Methoxo(methyl)bis(methylcyclopentadienyl)hafnium adsorbed on a full inhibitor layer of butylphosphonic acid (bound by BuPO3H2 + OH* → PC4H10O3* + H2O; 3.4 per nm²), less one molecule per cell, on amorphous SiO₂ surface bearing 4.1 OH groups per nm² (1.45 nm² cell, gas at 10 Pa) was studied in transition-state theory on rev-vdW-DF2//r2SCAN+rVV10 (remark: not checked against measurements; a better pose may have been missed; one patch of a glass that a learned potential made; the slab has a lower form; with estimated vibrations), where its log10(θ) at adsorption-desorption equilibrium for the intact molecule, 250 °C, reactions ignored equals -7.7.